{"compound": "clean (110) facet of W", "system": "reaction Mo(CO)6 → Mo(CO)5* + CO* at a full inhibitor layer of 3-hexyne (bound by hexyne → C6H9* + ½ H2; 3.4 per nm²), lateral cell area: 1.48 nm²", "method": "optB88-vdW//r2SCAN+rVV10", "remark": "not checked against measurements; a structure isn't fully relaxed; from a constrained structure, not a true saddle", "transition-state energy referenced to the reactants at infinite separation [eV]": 2.17, "activation barrier relative to the adsorbed state [eV]": 2.72, "ΔETS = ETS(with inhibitor) − ETS(without inhibitor), best site on each surface [eV]": 6.67}
{"compound": "clean (0001) facet of Ru", "system": "reaction Ru(tmm)(CO)3 → Ru(tmm)(CO)2* + CO* (Ru(tmm)(CO)3 = tricarbonyl(trimethylenemethane)ruthenium) at a full inhibitor layer of iodoethane (bound by EtI → C2H4* + I* + ½ H2; 2.5 per nm²), less one molecule per cell,, lateral cell area: 1.57 nm²", "method": "optB88-vdW//r2SCAN+rVV10", "remark": "not checked against measurements; from a constrained structure, not a true saddle; the inhibitors move aside, over an unknown barrier", "transition-state energy referenced to the reactants at infinite separation [eV]": -2.40, "activation barrier relative to the adsorbed state [eV]": 0.32, "ΔETS = ETS(with inhibitor) − ETS(without inhibitor), best site on each surface [eV]": 0.75}